Ba4Sr8Ca4LaAsS16 [I4/m]
functional: HSE06
calculated Eg^dir: 1.61 eV
calculated E_gap with SO coupling: 1.60 eV

cubic Mg₇Co₂O₉ [Fm3̄m, #225]
functional: HSE06
calculated Eg^dir: 4.32 eV
density: 4.26 g/cm³
energy relative to competing phases: 7 meV/atom